GGA-PBEsol run on TiN (space group Fm-3m, No. 225), step running along the [011] direction on the (100) facet, stepped (9 -1 1) surface, terraces 13.4 Å across, non-reconstructed one-layer step, edge termination of second-lowest PBEsol formation energy with chemical potentials halfway between their limits, most undercoordinated atom Ti (3 neighbors), depleted in N by 0.5 atoms per repeat length relative to bulk and terraces (remark: the same calculation in r2SCAN+rVV10 missed its lab check) finished: step-edge formation energy per repeat (Δμ at the centre of the window between the elemental limits) = 1346 meV, step energy per unit length at chemical potentials midway between the pure-element limits = 451.9 meV/Å, formation energy per step period at the chemical potential of elemental titanium = 374 meV, formation energy per step period at the chemical potential of elemental nitrogen = 2317 meV
GGA-PBEsol run on H-passivated 4H-SiC(0001) with one H per top-layer Si atom, band of the bend of SiH bonded to three C (8 modes per cell) at the reacting site after the step Si-H* + MoO2Cl2 → Si-MoO2Cl* + HCl, computational cell 1.0 nm² in area (remark: not checked against measurements; the product may have lower forms; less sure, as it couples to atoms that were held; rough, from few k-points) finished: total in-plane IR intensity per cell (both components added) = 2500 km/mol
r2SCAN+rVV10 run on perovskite modification of LaScO3, P21/m phase, (001) film, biaxial strain of -1% (remark: not checked against measurements) finished: ECoN(Sc) = 6, maximum atomic displacement of Sc relative to its ideal position = 0.00 Å, maximum atomic displacement of O relative to its ideal position = 0.58 Å
r²SCAN run on low-density a-InGaZnO4 model with ρ = 4.75 g·cm⁻³, O atom (bonded to 3 In; 3.12 Å from the defect) at an O vacancy holding two H (charge +2; as one H on metal and a hydroxyl; the missing O was bonded to 2 In, 1 Ga and 1 Zn; nearest metals Zn at 2.0 Å, Ga at 2.1 Å, In at 2.6 Å, In at 2.7 Å and Ga at 3.3 Å) (remark: such values missed their lab check; a learned potential made the glass) finished: ¹⁷O QCC (C_Q) = 5.33 MHz, EFG tensor asymmetry = 0.62
r²SCAN run on GaN (space group P63mc, No. 186), Li interstitial at an extrinsic (0001) SF, defect charge of +1 finished: Bader charge of Li at the lowest-energy site in or adjacent to the fault = 0.84 e, nearest-neighbour distance for Li at its most stable site in or next to the fault = 1.908 Å, QTAIM charge of Li at a site remote from the fault = 0.85 e, Li nearest-neighbour distance far from the fault plane = 1.942 Å
r2SCAN+rVV10 run on a free-standing (100) film of 6 cation layers cut from rutile (P42/mnm) SnO2, bare (remark: not checked against measurements) finished: specific surface energy (mean of both faces) = 1.68 J m⁻², relative energy with respect to the bulk rutile phase (P42/mnm) = 531.7 meV per cation, abs. face-to-face vacuum-level offset = 0.00 eV
HSE06 on r2SCAN+rVV10 geometries run on NbOI2-type phase of monolayer NbOI2, at +2% strain along the metal-oxygen chain axis with the other axis held, relaxed from a polar start (remark: not checked against measurements) finished: valence band maximum relative to the vacuum above (at X) = -5.940 eV, conduction band minimum at Y relative to the top vacuum level = -3.986 eV
r2SCAN+rVV10 run on one Sb atom on free-standing monolayer 1H-MoS2 with O in place of both S atoms of one column (remark: this method missed its lab check; the saddle is unconfirmed) finished: transition-state energy for penetration relative to the free atom = 5.75 eV, saddle-point energy for Sb permeation through the sheet, relative to bulk Sb = 8.54 eV, energy difference between the penetration transition state and an adatom on the pristine sheet, positive if the transition state is higher = 6.03 eV
HSE06 on r2SCAN+rVV10 geometries run on tetragonal P42/nmc phase of HfO2 with 1.56% of the O sublattice left vacant without charge compensation, Hf32O63 cell at its equilibrium lattice parameters (remark: not checked against measurements) finished: E_HOMO − E_HOMO(polar Pca2_1 phase), anion-aligned = 0.14 eV, CBM position referenced to the CBM of the polar Pca21 phase, using anion alignment = 0.01 eV
r2SCAN on r2SCAN+rVV10 geometries run on amorphous SiO2 with 4.1 OH per nm², C atom (in a molecule with no bond to the surface; bonded to 2 H, O and C; one of 4 alike) of intact adsorbed Si(OEt)4, coverage 0.69 per nm² (remark: one small patch, and a learned potential made the glass; the surface is metastable, as it has a lower form) finished: C Bader charge (ground state) = 0.45 e, C Bader charge (core-hole state, incl. hole charge) = -0.55 e, adsorbate's uptake of Bader electrons in response to core ionisation (overstates the charge transfer) = 0.04, spread of initial-state C 1s binding-energy shifts over like sites (maximum minus minimum) = 0.51 eV
GGA-PBEsol run on 4-formula-unit perovskite SrTiO3 cell containing 2 Nb in place of Ti and 1 vacant Sr site, lowest-energy configuration found, zero stress, space group C2, pseudocubic axes with a ≤ b ≤ c (remark: the same calculation in PBEsol on the r2SCAN+rVV10 structure missed its lab check) finished: optical relative permittivity parallel to a = 6.04, relative permittivity at optical frequencies for E ∥ b = 5.97, optical-frequency dielectric constant for E ∥ c = 5.76
r2SCAN+rVV10 run on wurtzite GaN with Zn on 12.5% of the cation sites and W on 4.17% of the cation sites, stress-free, one quasi-random Ga40Zn6W2N48 cell, single domain (remark: not checked against measurements) finished: e33 = 0.80 C m⁻², e31 = -0.42 C m⁻², e15 = -0.26 C m⁻², piezoelectric modulus e31,f of a laterally clamped film = -0.64 C m⁻²
DD-RSH-CAM run on 2H-MoS2 (space group P63/mmc, No. 194), F_S (remark: this method missed its lab check on levels) finished: emission FWHM at 300 K for electron capture in charge state +1 = 0.33 eV
DD-r2SCAN run on monoclinic HfO2 (space group P21/c, No. 14), H_i-C_O pair, O sublattice position coordinated by 3 Hf atoms, mean separation 2.08 Å, total spin magnetization 0 μB (charge state +3), 1 μB (charge state +2), metastable state of the +3 defect (remark: it has rearranged away from the named sites; one charge is never the lowest (negative U); one vibration describes it poorly; from an extrapolated curve; such values missed their lab check) finished: S (q = +2, from the q = +3 geometry) = 100
RPBE-D3//r2SCAN+rVV10 run on NMe3 adsorbed on Si(100)-(2×1), with one OH and one H on each dimer, and every OH on the same side of the row, molecular adsorption, coverage 0.85 nm⁻² (remark: not checked against measurements) finished: adsorption energy E_ads (negative = exothermic) = -0.70 eV
rev-vdW-DF2 run on CH3CHO(a) → CH3CO(a) + H(a) on RhAl(110)-Al/Rh finished: breaking C-H bond distance at the TS = 1.52 Å, modulus of the imaginary harmonic frequency of the transition structure on a rigid slab = 626 cm-1, transition-state net Bader charge of the adsorbate = -0.76 e, ZPE correction to Ea,fwd = -0.15 eV
harmonic transition-state theory on RPBE//rev-vdW-DF2 run on the reaction OC(O)CC(O)CF2O* → CF2C(O)CC(O)O* + O* on Cu(111) finished: decadic logarithm of the forward rate coefficient in s⁻¹ at 200 °C = -0.7, decadic logarithm of the forward rate coefficient in s⁻¹ at 300 °C = 1.7, decadic logarithm of the forward rate coefficient in s⁻¹ at 400 °C = 3.4, common logarithm of the rate constant of the back reaction in s⁻¹ per site, at 300 °C and unit coverages = 9.7
HSE06 (partly with r2SCAN force constants) + T-matrix and Boltzmann transport run on diamond (C), Mo_C, q = +1, S = 1/2, n_def = 1 × 10²⁰ cm⁻³, T = 300 K, RTA solution, no scattering by free electrons or holes (remark: the same calculation in r2SCAN missed its lab check on dopants that give free carriers; leaves out scattering by the defect's spin or reorientation; rough, as its electronic state depends on the k-points) finished: phonon frequency f_50 at 50% of the accumulated κph = 15 THz, phonon mean free path at 50% cumulative thermal conductivity = 83 nm
ωB97M-V/C-PCM//B3LYP-D4 run on cleavage of the Si–N bond of the silicon nitride cluster model Si(NH2)2(OH)-NHSiH3 by H3PO4 in aqueous solution, 3 added explicit waters, c(etchant) = 1 mol/L, along the associative path (remark: this method missed its lab check; the change with temperature is unreliable; probably overstates the barrier, as another protonated group would leave first; ωB97M-V's Si-N barriers are far below those from measured etch rates) finished: log10 k (Eyring, per bond, k in s⁻¹, 80 °C, 1 M etchant) = 4.5, log10 k (Eyring, per bond, k in s⁻¹, 160 °C, 1 M etchant) = 5.9
TASK on r2SCAN+rVV10 geometries run on short-circuited capacitor of tetragonal P4mm BaTiO3(001) with Ir-terminated IrAl(001) electrodes, 16 cation planes thick, ending in TiO2 below and BaO above, CsCl-type IrAl strained to fit the film, abrupt single-domain model, at the bottom electrode (remark: the same calculation in r2SCAN+rVV10 missed its lab check; the electrode is strained by up to 6.2%; carriers spilled into the film in r2SCAN+rVV10, so barriers and fields reflect a pinned band edge, not the interface; includes any change in the interface's bonding) finished: Φn(P away from electrode) − Φn(P toward electrode) = 0.59 eV
r2SCAN-D4//PBE0-D3(BJ) run on gas-phase reaction SiMe2(OMe)2 + H2O → SiMe(OH)(OMe)2 + CH4 finished: reaction enthalpy ΔHr at T = 298 K = -115.8 kJ mol⁻¹
HSE06 ΔSCF on r2SCAN geometries run on non-crystalline In–Ga–Zn oxide with [In]:[Ga]:[Zn] = 1:1:4, O atom (neighbours Ga at 1.85 Å (which has 4 O), Zn at 1.99 Å (4 O), Zn at 2.06 Å (4 O), Zn at 2.40 Å (4 O); 2.82 Å from the defect) at an O vacancy (charge 0; the missing O was bonded to 2 Ga and 1 Zn; nearest metals Ga at 1.4 Å, Ga at 1.6 Å, Zn at 1.7 Å, Ga at 3.1 Å and Ga at 3.5 Å) (remark: not checked against measurements; a learned potential made the glass) finished: O 1s XPS binding energy shift vs. the mean over O atoms in the defect-free film = 0.00 eV
r2SCAN+rVV10 on r2SCAN geometries run on excess In atom in non-crystalline Si3N4, +1 charge state, average over supercells (remark: not checked against measurements; a learned potential made the glass; the guest binds to a flaw of the glass in some cells; charge or spin leaves the guest in some cells; a lower path may be missing) finished: overall barrier to travel 10 Å from the most stable position = 5.42 eV
r²SCAN run on interstitial O in amorphous Ga2O3, at a site where it rests at charge 0 as a peroxide ion, with O bonded to Ga at 1.93 Å, Ga at 1.96 Å, and O bonded to Ga at 2.03 Å, Ga at 2.12 Å, Fermi level at the conduction band minimum, against ½O2 (remark: a learned potential made the glass; not checked against measurements, and a related check on crystals missed; a single hole may be bound too weakly; one site in one model; a lower form of another sort isn't counted) finished: formation energy of the defect in the -1 charge state = -0.08 eV